| Crystal | Symmetry | System | Theory | Remark | E_f [eV] |
|---|---|---|---|---|---|
| Ge6STe5 | No. 1 | neutral interstitial Li atom (Li_i), 24-atom cell, chemical potentials of the pure elements | rev-vdW-DF2 | doubtful: it includes the strain energy of another functional's geometry | -0.1 |
| LaCr2Si2C | No. 123 | neutral La monovacancy (V_La), 24-atom cell, chemical potentials of the pure elements | BEEF-vdW | doubtful: it includes the strain energy of another functional's geometry | 4.2 |
| manganese zinc carbide (Mn3ZnC2) | No. 194 | neutral Mn monovacancy (V_Mn) (3-fold site), 48-atom cell, chemical potentials of the pure elements | MACE-MPA-0 (machine-learned potential) | - | 2.0 |
| titanium niobium carbide (Ti5Nb3C4) | No. 8 | neutral Ti monovacancy (V_Ti) (site 1 of 4), 24-atom cell, chemical potentials of the pure elements | r2SCAN | - | 4.5 |
| cesium barium tin telluride (Cs2BaSn2Te4) | No. 12 | neutral Sn monovacancy (V_Sn), 27-atom cell, chemical potentials of the pure elements | MACE-MPA-0 (machine-learned potential) | - | 1.1 |
| Ca2TaPt3Ge4 | P-4m2 | neutral Pt vacancy (8-fold site), 30-atom cell, from the pure elements | PET-MAD-S 1.6 (machine-learned potential) | - | 2.8 |
| lanthanum rhodium aluminum germanide (La3RhAl3Ge2) | No. 157 | neutral antisite Al on the La sublattice (Al_La), 27-atom cell, chemical potentials of the pure elements | r2SCAN | - | 2.4 |
| cobalt zirconium silicide (Co6ZrSi4) | No. 187 | neutral Si monovacancy (V_Si) (6-fold site), 33-atom cell, chemical potentials of the pure elements | HSE06 | doubtful: it includes the strain energy of another functional's geometry | -0.4 |
| Fr2SiCl6 | Fm-3m | neutral Cl vacancy, 36-atom cell, from the pure elements | PBEsol | - | 2.8 |
| Sn2PtS2Se4 | No. 156 | neutral Se monovacancy (V_Se) (site 3 of 4), 63-atom cell, chemical potentials of the pure elements | rVV10 | - | 2.0 |
| In3Al3N2As4 | No. 156 | neutral In monovacancy (V_In) (next to 4 As), 36-atom cell, chemical potentials of the pure elements | PBEsol | - | 1.4 |
| C6NH6Br3 | No. 11 | neutral H monovacancy (V_H) (site 3 of 5), 32-atom cell, chemical potentials of the pure elements | r2SCAN+D3(BJ) | - | 2.7 |
| intermetallic YTiIr2Al | No. 119 | neutral Ir monovacancy (V_Ir), 25-atom cell, chemical potentials of the pure elements | SevenNet-0 (machine-learned potential) | - | 2.1 |
| intermetallic Pd15CuIn4 | No. 123 | neutral Pd monovacancy (V_Pd) (site 3 of 6), 40-atom cell, chemical potentials of the pure elements | r2SCAN | - | 1.1 |
| nickel hafnium phosphide (NiHfP2) | No. 129 | neutral P self-interstitial (P_i), 32-atom cell, chemical potentials of the pure elements | PBEsol | - | 4.2 |
| Pt2Pd7 | P-31m | neutral Pd vacancy (next to 10 Pd and 2 Pt), 27-atom cell, Pd-rich | PET-OMat-S (machine-learned potential) | - | 1.1 |